Computed values

We ran r2SCAN meta-GGA on CsO₂Cl (Cmcm) and found that its volume is 23 Å³/atom.
When Ta₂WTi₃ (Amm2) is calculated with PET-MAD-S 1.6 (machine-learned potential), the volume is 17 Å³/atom.
We ran PET-MAD-S 1.6 (machine-learned potential) on La₂Ru₂GeSi (P4mm) (remark: without LO-TO splitting) and found that its highest zone-center phonon frequency is 300 cm-1.
We ran HSE06 hybrid DFT on TiMnSn₂O₈ (Immm) and found that its calculated band gap is 1.7 eV.
We ran DFT (PBEsol) on Mg3Rh2Ir (Cmmm) and found that its density of states within about 0.2 eV of the Fermi level is 0.772 states/eV per atom, its shear modulus (Hill average) is 62.49 GPa, its Young's modulus (Hill average) is 162.7 GPa, its Drude plasma energy (mean over directions) is 6.911 eV, its resistivity times mean free path, ρλ (mean over directions) is 7.354 10⁻¹⁶ Ω m² and its Poisson's ratio (Hill average) is 0.302.
We ran DFT (PBEsol) on gold(I) chloride (I4₁/amd) (-1.5% biaxial strain in the (001) plane) and found that its calculated smallest direct gap is 1.313 eV.
We ran HSE06 hybrid DFT on MoWS₆ (C2/m) and found that its transverse speed of sound in a polycrystal is 3.317 km/s and its elastic Debye temperature is 410.2 K.
We ran DFT (PBEsol) on Cs2AgAs (Cmcm) (+4.5% biaxial strain in the (001) plane) (remark: doubtful) and found that its static dielectric constant is 14.
We ran PET-OMAD-S (machine-learned potential) on KNaS (Pnma) and found that its volume is 34 Å³/atom.
We ran WC on HfRuTe (F4̄3m) (remark: doubtful: the gap is so narrow that the bands may be inverted) and found that its hole mass (harmonic mean over directions) is 0.281 m_e.
When LaScN₂ (Cmmm) is calculated with DFT (PBEsol), the volume is 15 Å³/atom.
We ran DFT (PBEsol) on Cd₃ZnS₄ (P3m1) and found that its volume is 23 Å³/atom.